bond scission of adsorbed CH₃NH that gives CH₃N* and H* on ruthenium (101̄5); rev-vdW-DF2 (remark: not checked against measurements); reaction energy (each species adsorbed separately) -0.25 eV